Simulation summary

Within PBEsol, Li2ScTe4Y [P-1] is found to have a volume of 26 Å³/atom.
Au3La4Pb [Pmm2] was studied in PBEsol, where its lowest optical phonon frequency at Γ (imaginary shown as negative) equals 21.58 cm-1.
Hg2Ge2PAs3 [Pc] was studied in r2SCAN, where its E_form equals 0.0 eV per atom.
CuF3Tl [Pm-3m] was studied in r2SCAN, where its volume equals 14 Å³/atom.
AgInSr [P-62m] was studied in PET-MAD-S 1.6 (machine-learned potential), where its bulk modulus B equals 39 GPa.
Within r²SCANh, BrH3Sn [Pmn21] is found to have a computed smallest direct gap of 4.829 eV.
Within HSE06, V5W2 [R-3m] is found to have a volume of 14 Å³/atom.
Within PBEsol, MgNbO6Sr2 [C2/m] is found to have a volume of 13 Å³/atom.
Within r²SCAN+D3(BJ), C8H8BrNO2 [P21] is found to have a me* of 4.14 mₑ.
Ag3Cu2NiSn2 [R3m] (at 4 gigapascals) was studied in LDA, where its average DOS within approximately ±0.2 eV of the Fermi level equals 0.312 states/eV per atom.
Within HSE06, Ge4SSe2SnTe2 [C2/m] (remark: doubtful: it includes the strain energy of another functional's geometry) is found to have an E_form of -0.1 eV per atom.
Within HSE12s, AlB2 [P6/mmm] (under uniaxial strain of +3% in the [11-20] direction) is found to have a computed E_gap of 0.0 eV.